First-principles data

With HSE06 ΔSCF on r²SCAN+rVV10 geometries, we obtain for a C atom (in C5H7O2; bonded to H and 2 C) of reacted acetylacetone (enol) (split into C5H7O2 (on La) and H (on O)) on hydroxylated hexagonal La₂O₃(0001) with a surface OH concentration of 10.0 × 10¹⁴ cm⁻² (surface concentration Γ = 0.83 nm⁻²) (remark: its lab check passed, but had no case like this; one of several forms of this termination; the surface is metastable, as it has a lower form; other products may be lower; a little less sure, as it converged slowly) a C 1s core ionization energy (relative to the vacuum level of the surface with no adsorbate, calibrated using one experimental peak) of 288.18 eV.